Formula	Symmetry	Case	Functional	First-shell V bond distance (max.) [Å]	Mean lateral strain ε_lat [%]
VTiO4	Cmmm, No. 65	-1% uniaxial strain parallel to [001]	GGA-PBEsol	1.938	0.320